Relaxed structures from a DFT study of S on O's site near the interface of amorphous SiO2 on monolayer MoS2

They can include metastable forms and reference structures, such as a clean host or a free molecule. Learned potentials proposed many of the starting structures, and made any amorphous part.

A periodic cell (H8Mo16O85S33Si41, charge +2), relaxed in r2SCAN+rVV10:
183
Lattice="12.6898 0 0 0 10.9897 0 0 0 22.2049" pbc="T T T"
S 2.543 2.7 1.505
S 5.716 2.696 1.512
S 8.885 2.689 1.506
S 12.061 2.694 1.498
S 0.962 5.446 1.503
S 4.13 5.444 1.515
S 7.295 5.435 1.517
S 10.47 5.44 1.504
S 2.553 8.186 1.52
S 5.712 8.19 1.509
S 8.885 8.191 1.508
S 12.055 8.181 1.511
S 0.959 10.938 1.512
S 4.127 10.938 1.506
S 7.294 10.938 1.509
S 10.47 10.93 1.497
Mo 12.059 4.529 3.048
Mo 0.955 1.784 3.055
Mo 4.126 1.782 3.056
Mo 7.302 1.777 3.062
Mo 10.474 1.772 3.052
Mo 2.541 4.527 3.06
Mo 5.71 4.523 3.067
Mo 8.888 4.521 3.058
Mo 0.956 7.276 3.056
Mo 4.131 7.274 3.068
Mo 7.303 7.273 3.054
Mo 10.466 7.269 3.056
Mo 2.545 10.021 3.061
Mo 5.709 10.024 3.062
Mo 8.881 10.018 3.054
Mo 12.057 10.016 3.051
S 2.541 2.695 4.61
S 5.714 2.69 4.613
S 8.896 2.688 4.609
S 12.059 2.701 4.584
S 0.952 5.442 4.606
S 4.126 5.439 4.618
S 7.305 5.44 4.61
S 10.473 5.438 4.603
S 2.542 8.192 4.615
S 5.723 8.191 4.607
S 8.883 8.186 4.605
S 12.055 8.187 4.607
S 0.951 10.94 4.605
S 4.126 10.947 4.604
S 7.3 10.935 4.611
S 10.468 10.927 4.586
O 11.05 1.385 7.062
O 4.53 9.517 7.312
H 4.324 8.58 7.363
H 10.685 0.591 7.47
O 10.943 3.971 7.629
H 10.157 8.349 7.71
O 9.597 9.144 7.702
O 11.075 6.66 7.842
O 0.581 2.682 7.87
H 11.997 6.937 7.853
Si 11.636 2.559 8.019
O 7.103 9.83 7.987
Si 5.565 10.046 8.46
Si 10.809 5.246 8.644
O 5.23 0.61 8.716
Si 8.334 9.065 8.726
O 3.043 2.062 8.807
O 7.962 7.529 9.061
Si 1.491 2.251 9.166
O 9.294 5.284 9.185
O 5.441 3.095 9.424
O 6.595 5.352 9.445
Si 4.492 1.801 9.513
O 11.325 2.208 9.582
O 0.833 0.841 9.702
O 11.982 5.063 9.733
Si 7.996 6.087 9.764
O 5.408 9.181 9.806
O 8.643 9.801 10.126
O 4.033 5.129 10.216
O 1.274 3.368 10.333
Si 5.505 4.476 10.26
Si 12.062 1.018 10.421
O 11.088 10.718 10.381
O 1.615 5.964 10.453
Si 0.553 4.77 10.699
O 3.581 7.619 10.759
O 9.024 1.225 11.126
O 4.296 1.557 11.101
Si 3.099 6.128 11.063
Si 4.449 8.914 11.072
Si 9.6 10.688 11.052
O 3.41 10.136 11.273
O 8.076 6.08 11.379
O 5.83 4.357 11.849
O 10.524 5.915 11.929
O 12.366 1.417 11.959
Si 3.667 0.494 12.142
O 9.05 3.668 12.191
O 0.121 4.852 12.272
O 6.896 2.127 12.423
Si 8.522 2.145 12.371
Si 9.091 5.291 12.354
O 5.404 8.762 12.372
O 12.591 7.48 12.528
O 0.647 10.024 12.514
O 9.654 10.094 12.565
O 2.271 1.09 12.69
O 3.116 5.85 12.672
Si 11.86 6.06 12.82
Si 0.74 0.62 12.881
Si 6.012 3.319 13.071
O 4.697 0.096 13.33
Si 0.696 8.637 13.32
O 2.241 8.173 13.544
O 7.238 10.356 13.527
Si 5.721 9.838 13.553
O 9.006 1.357 13.719
O 4.604 2.865 13.749
Si 8.787 10.729 13.8
O 8.852 5.68 13.897
Si 2.767 6.697 14.011
O 6.877 3.934 14.311
O 0.296 0.847 14.406
O 11.397 6.048 14.375
O 1.548 6.05 14.895
O 4.091 6.845 14.938
Si 9.908 6.122 15.037
O 5.485 9.111 14.966
S 12.455 8.849 15.228
O 9.275 10.162 15.216
Si 4.062 2.958 15.281
O 2.839 3.976 15.371
O 9.366 7.555 15.556
Si 0.177 10.878 15.692
O 3.544 1.521 15.796
Si 6.799 3.764 15.922
Si 4.747 7.996 15.866
Si 1.757 4.938 16.066
O 5.235 3.508 16.265
O 9.951 5.087 16.282
Si 9.175 8.974 16.302
O 7.658 2.476 16.443
O 1.569 10.893 16.499
O 11.696 0.475 16.599
O 0.494 4.026 16.568
O 7.391 5.044 16.736
O 3.593 8.763 16.715
O 5.827 7.421 16.948
Si 2.655 0.976 17.025
O 7.765 9.147 17.105
O 10.399 9.106 17.343
O 2.323 5.669 17.412
Si 8.856 5.06 17.473
O 9.564 1.262 17.829
O 1.892 2.167 17.806
Si 8.332 2.286 17.916
O 3.614 0.161 18.033
Si 11.132 0.996 18.013
Si 0.612 3.164 17.966
Si 6.585 8.439 17.983
Si 3.786 9.541 18.126
O 11.977 2.335 18.385
O 8.934 3.728 18.388
O 9.159 6.34 18.394
O 5.358 9.358 18.572
H 6.618 1.129 18.797
O 12.572 8.586 18.785
Si 11.07 9.213 18.799
O 7.242 1.825 19.021
Si 2.068 5.426 19.011
O 0.985 4.212 19.146
O 2.612 8.996 19.101
O 11.271 10.803 19.138
H 4.087 4.527 19.307
O 7.337 7.874 19.309
Si 8.839 7.324 19.634
Si 1.243 8.312 19.646
O 1.455 6.721 19.748
O 3.467 5.102 19.763
O 10.017 8.446 19.792
H 8.255 5.763 21.087
O 8.825 6.537 21.057
O 0.987 8.873 21.161
H 0.917 9.83 21.232

A periodic cell (H8Mo16O85S33Si41, charge +1, net moment 1 μB), relaxed in r2SCAN+rVV10:
183
Lattice="12.6898 0 0 0 10.9897 0 0 0 22.2049" pbc="T T T"
S 2.55 2.682 1.505
S 5.723 2.678 1.508
S 8.894 2.67 1.504
S 12.069 2.674 1.5
S 0.969 5.427 1.505
S 4.137 5.425 1.514
S 7.302 5.415 1.514
S 10.48 5.42 1.502
S 2.56 8.164 1.524
S 5.72 8.17 1.509
S 8.894 8.173 1.507
S 12.062 8.162 1.51
S 0.966 10.921 1.514
S 4.134 10.918 1.506
S 7.302 10.918 1.506
S 10.479 10.91 1.497
Mo 0.965 1.764 3.059
Mo 4.134 1.764 3.056
Mo 7.309 1.758 3.06
Mo 10.482 1.753 3.054
Mo 2.549 4.508 3.064
Mo 5.719 4.504 3.067
Mo 8.897 4.5 3.058
Mo 12.067 4.509 3.051
Mo 10.475 7.249 3.058
Mo 0.962 7.255 3.061
Mo 4.14 7.252 3.071
Mo 7.312 7.253 3.055
Mo 2.552 10.004 3.067
Mo 5.718 10.005 3.062
Mo 8.89 9.998 3.055
Mo 12.065 9.997 3.054
S 2.55 2.676 4.616
S 5.722 2.671 4.616
S 8.901 2.669 4.612
S 12.067 2.682 4.593
S 0.959 5.422 4.614
S 4.136 5.419 4.623
S 7.313 5.42 4.612
S 10.479 5.418 4.606
S 2.55 8.172 4.62
S 5.733 8.17 4.611
S 8.891 8.166 4.611
S 12.062 8.168 4.613
S 0.958 10.921 4.614
S 4.135 10.93 4.609
S 7.307 10.917 4.614
S 10.475 10.906 4.592
O 11.037 1.361 7.101
H 4.52 8.552 7.231
O 4.548 9.505 7.35
H 10.709 0.545 7.494
O 10.937 3.95 7.648
H 11.954 6.847 7.613
H 10.177 8.355 7.724
O 11.034 6.642 7.811
O 9.634 9.162 7.752
O 0.575 2.67 7.888
Si 11.631 2.541 8.037
O 7.129 9.84 8.012
Si 5.587 10.05 8.475
Si 10.806 5.24 8.637
O 5.227 0.613 8.709
Si 8.356 9.07 8.749
O 3.042 2.071 8.823
O 7.972 7.533 9.07
Si 1.49 2.258 9.181
O 9.299 5.285 9.204
O 5.448 3.094 9.424
O 6.595 5.359 9.446
Si 4.497 1.801 9.511
O 11.332 2.213 9.612
O 0.842 0.851 9.738
O 11.985 5.084 9.726
Si 7.999 6.089 9.768
O 5.456 9.221 9.85
O 4.029 5.121 10.21
O 8.654 9.791 10.161
O 1.276 3.387 10.338
Si 5.504 4.478 10.253
O 11.1 10.722 10.412
Si 12.069 1.026 10.451
O 1.62 5.983 10.456
Si 0.554 4.791 10.695
O 3.618 7.617 10.732
O 9.031 1.224 11.141
O 4.315 1.548 11.1
Si 3.109 6.138 11.053
Si 4.465 8.917 11.078
Si 9.611 10.687 11.076
O 3.414 10.13 11.281
O 8.069 6.079 11.385
O 5.825 4.359 11.843
O 10.52 5.927 11.933
O 12.369 1.43 11.99
Si 3.671 0.493 12.141
O 9.055 3.672 12.197
O 0.118 4.87 12.267
O 6.898 2.133 12.42
Si 8.524 2.149 12.379
Si 9.091 5.296 12.356
O 5.392 8.75 12.398
O 12.588 7.495 12.533
O 0.656 10.037 12.519
O 9.661 10.103 12.593
O 2.28 1.104 12.679
O 3.136 5.868 12.663
Si 11.859 6.078 12.821
Si 0.754 0.626 12.897
Si 6.006 3.32 13.063
O 4.697 0.096 13.335
Si 0.686 8.653 13.341
O 2.241 8.184 13.527
O 7.234 10.36 13.523
Si 5.718 9.838 13.564
O 8.996 1.366 13.733
O 4.601 2.855 13.736
Si 8.78 10.737 13.817
O 8.846 5.683 13.898
Si 2.766 6.716 13.998
O 6.863 3.941 14.306
O 0.345 0.854 14.431
O 11.389 6.052 14.376
O 1.546 6.051 14.866
O 4.081 6.865 14.942
Si 9.901 6.134 15.037
O 5.49 9.124 14.984
S 12.436 8.861 15.221
O 9.243 10.178 15.242
Si 4.048 2.948 15.265
O 2.837 3.98 15.341
O 9.348 7.566 15.547
Si 0.17 10.863 15.699
O 3.51 1.517 15.776
Si 6.785 3.764 15.917
Si 4.735 8.011 15.876
Si 1.754 4.94 16.037
O 5.222 3.489 16.254
O 9.934 5.102 16.284
Si 9.169 8.976 16.313
O 7.654 2.483 16.434
O 0.488 4.029 16.537
O 11.668 0.482 16.574
O 1.537 10.906 16.558
O 7.369 5.048 16.728
O 3.585 8.787 16.721
Si 2.638 0.993 17.029
O 5.808 7.429 16.964
O 7.761 9.14 17.123
O 10.395 9.098 17.346
O 2.325 5.666 17.381
Si 8.833 5.076 17.47
O 9.555 1.278 17.827
O 1.906 2.208 17.803
Si 8.323 2.298 17.912
Si 0.603 3.181 17.945
O 3.623 0.193 18.027
Si 11.125 0.999 17.994
Si 6.572 8.445 17.998
Si 3.783 9.573 18.128
O 11.977 2.338 18.357
O 8.915 3.743 18.383
O 9.126 6.363 18.382
O 5.354 9.383 18.573
H 6.628 1.115 18.802
O 12.548 8.568 18.809
Si 11.058 9.217 18.808
O 7.225 1.839 19.009
Si 2.063 5.438 18.981
O 0.956 4.244 19.116
O 2.615 9.037 19.113
O 11.259 10.81 19.118
H 4.033 4.443 19.322
O 7.309 7.875 19.328
Si 8.818 7.331 19.643
Si 1.241 8.34 19.642
O 3.454 5.088 19.735
O 1.48 6.749 19.702
O 9.993 8.455 19.79
O 8.822 6.539 21.055
O 0.965 8.948 21.127
H 8.16 5.852 21.169
H 1.612 9.587 21.432

A periodic cell (H8Mo16O85S33Si41), relaxed in r2SCAN+rVV10:
183
Lattice="12.6898 0 0 0 10.9897 0 0 0 22.2049" pbc="T T T"
S 2.384 2.734 1.492
S 5.562 2.728 1.49
S 8.735 2.721 1.49
S 11.906 2.727 1.489
S 0.804 5.479 1.498
S 3.972 5.472 1.499
S 7.146 5.467 1.496
S 10.324 5.472 1.496
S 2.396 8.217 1.529
S 5.56 8.219 1.497
S 8.736 8.225 1.496
S 11.897 8.214 1.505
S 0.797 10.971 1.5
S 3.967 10.97 1.491
S 7.142 10.968 1.49
S 10.319 10.962 1.489
Mo 3.973 1.815 3.043
Mo 7.148 1.809 3.048
Mo 10.319 1.806 3.047
Mo 8.738 4.551 3.049
Mo 11.906 4.56 3.048
Mo 7.155 7.303 3.047
Mo 8.727 10.049 3.047
Mo 5.556 10.058 3.049
Mo 0.803 1.813 3.051
Mo 2.388 4.559 3.058
Mo 5.559 4.555 3.052
Mo 0.796 7.303 3.063
Mo 3.98 7.297 3.061
Mo 10.314 7.302 3.056
Mo 2.386 10.062 3.06
Mo 11.902 10.05 3.054
S 2.39 2.724 4.609
S 5.56 2.723 4.606
S 8.736 2.719 4.608
S 11.906 2.733 4.591
S 0.796 5.47 4.618
S 3.977 5.467 4.616
S 7.152 5.469 4.605
S 10.316 5.467 4.606
S 2.39 8.224 4.617
S 5.571 8.217 4.597
S 8.728 8.22 4.611
S 11.898 8.22 4.618
S 0.795 10.975 4.616
S 3.971 10.986 4.601
S 7.142 10.97 4.607
S 10.306 10.959 4.593
H 4.86 8.857 6.778
O 11.101 1.301 7.112
H 11.82 6.653 7.208
O 4.628 9.617 7.323
H 10.767 0.477 7.484
O 10.983 3.901 7.646
H 10.261 8.38 7.729
O 11.04 6.591 7.769
O 9.729 9.189 7.807
O 0.629 2.632 7.892
Si 11.684 2.493 8.027
O 7.202 9.832 8.042
Si 5.657 10.055 8.485
Si 10.853 5.202 8.614
O 5.323 0.602 8.842
O 3.101 2.034 8.845
Si 8.432 9.065 8.77
O 8.065 7.522 9.075
Si 1.544 2.227 9.181
O 9.363 5.253 9.232
O 5.478 3.115 9.44
O 6.66 5.359 9.447
Si 4.549 1.809 9.558
O 11.387 2.183 9.611
O 12.027 5.055 9.715
O 0.901 0.823 9.753
Si 8.069 6.078 9.768
O 5.478 9.157 9.817
O 4.097 5.183 10.208
O 8.699 9.777 10.198
O 1.33 3.365 10.334
Si 5.553 4.504 10.254
O 1.659 5.961 10.449
O 11.155 10.699 10.435
Si 12.124 1.004 10.452
Si 0.596 4.766 10.678
O 3.583 7.659 10.79
Si 3.136 6.153 11.056
Si 4.497 8.931 11.064
Si 9.665 10.677 11.094
O 9.092 1.218 11.155
O 4.344 1.617 11.158
O 3.489 10.182 11.262
O 8.121 6.074 11.389
O 5.867 4.375 11.848
O 10.574 5.934 11.928
O 12.421 1.418 11.991
Si 3.723 0.519 12.165
O 9.12 3.67 12.206
O 0.161 4.848 12.256
O 6.955 2.145 12.411
Si 8.58 2.151 12.382
Si 9.149 5.297 12.354
O 5.436 8.765 12.38
O 12.661 7.476 12.526
O 0.718 10.023 12.527
O 9.715 10.104 12.616
O 2.325 1.094 12.728
O 3.163 5.853 12.664
Si 11.918 6.065 12.81
Si 0.794 0.614 12.907
Si 6.06 3.33 13.058
Si 0.74 8.638 13.347
O 4.745 0.096 13.354
O 7.279 10.359 13.528
O 2.292 8.174 13.559
Si 5.762 9.833 13.562
O 9.035 1.369 13.744
O 4.666 2.853 13.744
Si 8.822 10.739 13.828
O 8.906 5.686 13.897
Si 2.813 6.696 14.005
O 6.92 3.952 14.299
O 0.341 0.837 14.429
O 11.449 6.048 14.367
O 1.6 6.026 14.88
O 4.139 6.832 14.935
Si 9.963 6.135 15.033
O 5.539 9.095 14.971
S 12.461 8.841 15.212
Si 4.112 2.948 15.272
O 2.851 3.918 15.321
O 9.279 10.183 15.254
O 9.406 7.566 15.546
Si 0.24 10.83 15.695
O 3.643 1.504 15.811
Si 6.836 3.788 15.91
Si 4.79 7.982 15.869
Si 1.803 4.903 16.04
O 5.266 3.555 16.245
O 10.004 5.1 16.277
Si 9.209 8.973 16.318
O 7.676 2.488 16.426
O 1.664 10.851 16.452
O 11.797 0.444 16.638
O 0.529 4.013 16.552
O 7.444 5.061 16.718
O 3.64 8.75 16.716
Si 2.715 0.947 17.009
O 5.864 7.398 16.951
O 7.795 9.124 17.119
O 2.413 5.606 17.375
O 10.426 9.11 17.352
Si 8.905 5.071 17.467
O 9.62 1.279 17.743
O 1.921 2.134 17.76
Si 8.382 2.287 17.886
Si 0.656 3.144 17.948
O 3.663 0.144 18.035
Si 11.175 0.991 18.013
Si 6.619 8.411 17.996
Si 3.825 9.523 18.136
O 12.012 2.338 18.378
O 8.976 3.728 18.361
O 9.204 6.352 18.381
O 5.398 9.337 18.576
H 6.753 1.047 18.836
O 12.594 8.619 18.76
Si 11.089 9.223 18.817
O 7.314 1.809 19.001
Si 2.126 5.412 18.978
O 1.063 4.181 19.12
O 2.659 8.971 19.103
O 11.245 10.817 19.152
O 7.361 7.838 19.317
H 4.085 4.439 19.459
O 1.47 6.718 19.631
Si 1.256 8.317 19.619
Si 8.871 7.303 19.653
O 3.511 5.144 19.769
O 10.045 8.429 19.79
O 8.865 6.509 21.052
O 0.911 8.917 21.076
H 8.083 6.012 21.311
H 1.588 8.84 21.76

A periodic cell (H8Mo16O85S33Si41, charge +1, net moment 1 μB), relaxed in r2SCAN+rVV10:
183
Lattice="12.6898 0 0 0 10.9897 0 0 0 22.2049" pbc="T T T"
S 2.483 2.691 1.5
S 5.655 2.687 1.504
S 8.826 2.679 1.499
S 12.002 2.683 1.494
S 0.901 5.436 1.5
S 4.07 5.433 1.51
S 7.235 5.424 1.509
S 10.413 5.429 1.499
S 2.494 8.172 1.522
S 5.652 8.179 1.505
S 8.826 8.182 1.503
S 11.996 8.171 1.504
S 0.898 10.93 1.509
S 4.066 10.927 1.502
S 7.234 10.927 1.502
S 10.411 10.919 1.492
Mo 10.414 1.762 3.049
Mo 12 4.519 3.046
Mo 11.998 10.006 3.049
Mo 0.897 1.773 3.054
Mo 4.067 1.773 3.052
Mo 7.242 1.767 3.056
Mo 2.482 4.517 3.059
Mo 5.652 4.513 3.063
Mo 8.83 4.51 3.053
Mo 0.895 7.264 3.056
Mo 4.073 7.26 3.068
Mo 7.245 7.262 3.05
Mo 10.408 7.259 3.053
Mo 2.484 10.013 3.063
Mo 5.651 10.013 3.058
Mo 8.822 10.007 3.051
S 2.482 2.685 4.611
S 5.655 2.68 4.612
S 8.834 2.678 4.608
S 12 2.692 4.586
S 0.891 5.431 4.61
S 4.068 5.427 4.619
S 7.246 5.429 4.608
S 10.412 5.427 4.602
S 2.482 8.181 4.617
S 5.667 8.178 4.606
S 8.824 8.176 4.607
S 11.994 8.178 4.608
S 0.89 10.93 4.609
S 4.067 10.939 4.605
S 7.239 10.926 4.61
S 10.407 10.916 4.588
O 11.062 1.354 7.097
H 4.546 8.575 7.199
O 4.566 9.525 7.341
H 10.723 0.542 7.489
O 10.955 3.946 7.645
H 11.971 6.842 7.611
H 10.195 8.356 7.719
O 9.652 9.162 7.748
O 11.052 6.638 7.809
O 0.595 2.667 7.887
Si 11.65 2.536 8.033
O 7.148 9.839 8.012
Si 5.606 10.052 8.474
Si 10.823 5.235 8.635
O 5.251 0.613 8.722
Si 8.376 9.069 8.747
O 3.062 2.068 8.823
O 7.994 7.532 9.068
Si 1.51 2.255 9.18
O 9.317 5.28 9.202
O 5.465 3.098 9.424
O 6.614 5.36 9.445
Si 4.516 1.804 9.515
O 11.351 2.208 9.608
O 0.862 0.848 9.737
O 12.002 5.078 9.724
Si 8.019 6.088 9.766
O 5.468 9.208 9.839
O 4.049 5.128 10.21
O 8.673 9.791 10.159
O 1.295 3.384 10.337
Si 5.522 4.482 10.253
Si 12.088 1.024 10.449
O 11.119 10.719 10.413
O 1.636 5.979 10.455
Si 0.571 4.787 10.694
O 3.623 7.622 10.74
O 9.05 1.224 11.14
O 4.332 1.558 11.105
Si 3.124 6.139 11.054
Si 4.48 8.919 11.074
Si 9.629 10.687 11.075
O 3.436 10.139 11.274
O 8.089 6.079 11.383
O 5.844 4.362 11.844
O 10.54 5.928 11.931
O 12.388 1.429 11.988
Si 3.69 0.497 12.141
O 9.074 3.672 12.196
O 0.135 4.867 12.267
O 6.917 2.135 12.417
Si 8.543 2.15 12.376
Si 9.111 5.297 12.354
O 5.412 8.754 12.392
O 12.609 7.493 12.532
O 0.676 10.035 12.519
O 9.678 10.103 12.592
O 2.298 1.103 12.682
O 3.151 5.865 12.664
Si 11.879 6.077 12.82
Si 0.771 0.625 12.897
Si 6.026 3.322 13.062
O 4.715 0.097 13.335
Si 0.705 8.652 13.342
O 2.259 8.183 13.53
O 7.252 10.361 13.523
Si 5.736 9.839 13.561
O 9.014 1.367 13.731
O 4.621 2.858 13.737
Si 8.798 10.737 13.816
O 8.865 5.684 13.897
Si 2.783 6.713 13.998
O 6.883 3.941 14.305
O 0.358 0.853 14.429
O 11.408 6.052 14.375
O 1.563 6.05 14.868
O 4.1 6.861 14.941
Si 9.92 6.134 15.035
O 5.507 9.12 14.98
S 12.453 8.86 15.22
O 9.261 10.179 15.24
Si 4.068 2.951 15.265
O 2.852 3.976 15.341
O 9.366 7.566 15.546
Si 0.19 10.861 15.699
O 3.537 1.518 15.778
Si 6.804 3.767 15.915
Si 4.753 8.009 15.873
Si 1.771 4.938 16.039
O 5.24 3.497 16.253
O 9.954 5.102 16.283
Si 9.185 8.977 16.311
O 7.67 2.485 16.435
O 0.506 4.029 16.541
O 1.562 10.904 16.549
O 11.693 0.479 16.579
O 7.39 5.051 16.727
O 3.603 8.785 16.718
Si 2.659 0.991 17.027
O 5.825 7.427 16.961
O 7.776 9.14 17.12
O 10.409 9.1 17.346
O 2.345 5.664 17.382
Si 8.854 5.076 17.469
O 9.576 1.281 17.82
O 1.923 2.204 17.802
Si 8.342 2.298 17.911
Si 0.623 3.179 17.948
O 3.642 0.19 18.026
Si 11.144 0.999 17.996
Si 6.589 8.443 17.995
Si 3.8 9.57 18.126
O 11.996 2.338 18.361
O 8.933 3.744 18.382
O 9.147 6.363 18.382
O 5.37 9.379 18.572
H 6.647 1.115 18.801
O 12.562 8.569 18.803
Si 11.072 9.218 18.808
O 7.248 1.836 19.009
Si 2.081 5.438 18.983
O 0.978 4.241 19.119
O 2.629 9.036 19.109
O 11.272 10.811 19.121
H 4.057 4.458 19.324
O 7.326 7.873 19.325
Si 8.835 7.33 19.642
Si 1.254 8.341 19.638
O 3.473 5.096 19.74
O 1.49 6.749 19.7
O 10.009 8.454 19.792
O 8.834 6.536 21.054
O 0.974 8.952 21.121
H 8.169 5.851 21.165
H 1.622 9.591 21.426

A periodic cell (H8Mo16O85S33Si41), relaxed in HSE06+D3(BJ):
183
Lattice="12.6898 0 0 0 10.9897 0 0 0 22.2049" pbc="T T T"
S 0.768 0.021 1.518
S 3.938 0.021 1.512
S 7.111 0.019 1.51
S 10.289 0.012 1.507
S 2.354 2.774 1.513
S 5.532 2.768 1.513
S 8.705 2.762 1.51
S 11.877 2.767 1.509
S 0.774 5.518 1.518
S 3.942 5.511 1.521
S 7.116 5.506 1.518
S 10.295 5.511 1.516
S 5.53 8.259 1.519
S 8.707 8.264 1.515
S 11.868 8.254 1.523
S 2.368 8.257 1.553
Mo 7.118 1.849 3.049
Mo 10.29 1.846 3.046
Mo 3.943 1.855 3.045
Mo 8.709 4.59 3.049
Mo 11.877 4.6 3.048
Mo 7.126 7.343 3.047
Mo 8.698 10.089 3.046
Mo 0.773 1.852 3.05
Mo 2.358 4.599 3.059
Mo 5.529 4.595 3.055
Mo 0.766 7.343 3.062
Mo 3.951 7.336 3.063
Mo 10.285 7.342 3.055
Mo 2.356 10.103 3.061
Mo 5.526 10.099 3.05
Mo 11.873 10.09 3.052
S 0.765 0.025 4.595
S 3.941 0.037 4.583
S 7.114 0.02 4.587
S 10.276 0.009 4.571
S 2.358 2.764 4.59
S 5.531 2.762 4.588
S 8.708 2.759 4.588
S 11.876 2.772 4.569
S 0.765 5.51 4.597
S 3.947 5.506 4.598
S 7.124 5.509 4.586
S 10.287 5.507 4.585
S 2.358 8.264 4.596
S 5.542 8.257 4.576
S 8.7 8.26 4.588
S 11.868 8.261 4.595
H 4.889 8.927 6.698
O 11.094 1.323 7.085
H 11.855 6.655 7.218
O 4.623 9.639 7.285
H 10.761 0.499 7.447
O 10.99 3.907 7.653
H 10.223 8.324 7.73
O 11.069 6.59 7.764
O 9.69 9.131 7.794
O 0.628 2.626 7.876
Si 11.685 2.494 8.013
O 7.177 9.81 8.042
Si 5.632 10.052 8.468
Si 10.868 5.21 8.613
O 5.313 0.596 8.848
O 3.095 2.029 8.843
Si 8.406 9.048 8.771
O 8.033 7.518 9.125
Si 1.537 2.218 9.165
O 9.381 5.277 9.227
O 5.466 3.099 9.465
O 6.689 5.315 9.468
Si 4.535 1.796 9.566
O 11.39 2.163 9.59
O 0.896 0.81 9.724
O 12.039 5.062 9.713
Si 8.078 6.064 9.789
O 5.418 9.142 9.78
O 4.128 5.192 10.223
O 8.693 9.797 10.172
O 1.316 3.35 10.317
Si 5.566 4.485 10.276
Si 12.127 0.988 10.433
O 1.682 5.935 10.443
O 11.149 10.693 10.433
Si 0.605 4.758 10.67
O 3.582 7.646 10.837
Si 3.147 6.135 11.071
Si 4.491 8.926 11.063
Si 9.658 10.676 11.084
O 9.097 1.217 11.162
O 4.317 1.594 11.159
O 3.477 10.163 11.281
O 8.138 6.04 11.408
O 5.87 4.356 11.868
O 10.586 5.919 11.937
O 12.438 1.393 11.968
Si 3.711 0.5 12.176
O 9.154 3.655 12.236
O 0.172 4.843 12.245
O 5.476 8.79 12.345
Si 8.604 2.142 12.4
O 6.983 2.153 12.444
Si 9.172 5.279 12.374
O 12.659 7.468 12.529
O 0.729 9.997 12.543
O 9.69 10.082 12.595
O 3.154 5.816 12.671
O 2.319 1.066 12.757
Si 11.931 6.053 12.807
Si 0.786 0.591 12.907
Si 6.089 3.333 13.089
O 4.745 0.088 13.353
Si 0.746 8.614 13.359
O 2.285 8.126 13.576
Si 5.767 9.832 13.554
O 7.278 10.362 13.561
O 9.063 1.344 13.748
O 4.71 2.849 13.79
Si 8.83 10.72 13.825
O 8.939 5.676 13.914
Si 2.815 6.655 14.014
O 6.949 3.972 14.317
O 0.283 0.816 14.411
O 11.475 6.034 14.365
O 1.628 5.973 14.906
O 4.153 6.799 14.918
O 5.517 9.073 14.943
Si 10 6.122 15.044
S 12.492 8.822 15.229
O 9.307 10.151 15.237
Si 4.173 2.949 15.319
O 2.875 3.865 15.364
O 9.446 7.548 15.56
Si 0.293 10.808 15.677
Si 4.8 7.95 15.846
O 3.776 1.504 15.896
Si 6.879 3.806 15.927
Si 1.834 4.86 16.069
O 5.311 3.607 16.271
O 10.057 5.095 16.29
Si 9.23 8.958 16.314
O 1.771 10.843 16.308
O 7.699 2.49 16.424
O 0.565 3.973 16.591
O 11.925 0.395 16.709
O 7.51 5.058 16.742
O 3.654 8.69 16.715
O 5.894 7.372 16.908
Si 2.771 0.902 17
O 7.807 9.104 17.096
O 2.443 5.565 17.398
O 10.43 9.107 17.364
Si 8.97 5.046 17.486
O 9.69 1.274 17.658
O 1.928 2.047 17.756
Si 8.443 2.257 17.856
Si 11.221 0.969 18.026
Si 0.701 3.089 17.973
Si 6.638 8.373 17.965
O 3.65 0.063 18.054
Si 3.832 9.448 18.138
O 12.047 2.312 18.416
O 9.034 3.688 18.352
O 9.273 6.297 18.432
O 5.408 9.273 18.564
H 6.844 0.986 18.807
O 12.596 8.626 18.782
Si 11.087 9.216 18.83
O 7.411 1.737 18.983
Si 2.144 5.385 18.996
O 1.145 4.106 19.146
O 2.669 8.88 19.097
O 11.22 10.807 19.175
O 7.388 7.788 19.272
H 4.14 4.521 19.513
O 1.411 6.667 19.612
Si 1.252 8.271 19.624
Si 8.889 7.277 19.661
O 3.529 5.195 19.807
O 10.05 8.413 19.796
O 8.843 6.524 21.079
O 0.949 8.861 21.089
H 8.047 6.064 21.347
H 1.617 8.736 21.771
